{"formula": "Li2SnF6", "sg": "P-31m", "xc": "r²SCAN", "static dielectric constant": 7}
{"formula": "YCuZnP2", "sg": "P3m1", "xc": "r²SCAN", "static dielectric constant": 25}
{"formula": "rubidium hexafluoroplumbate", "sg": "P-3m1", "xc": "r²SCAN", "static dielectric constant": 7}